DFT results

compound & system & functional & remark & ⁷¹Ga C_Q [MHz] \\
\hline
a-InGaZnO$_4$ (cooling rate 3 K/ps) & Ga atom (bonded to 4 O and 1 H; to 4 O without the defect; 1.78 Å from the defect) at interstitial H (charge -1; as H on metal; nearest metals Zn at 1.7 Å, Ga at 1.8 Å, Ga at 3.0 Å, Zn at 3.3 Å and Ga at 3.3 Å) & LAK on r²SCAN geometries & such values missed their lab check; a learned potential made the glass; usually not the lowest form at this charge; includes a lasting rearrangement of the glass; the sign means little, as η is near 1 & -13.3 \\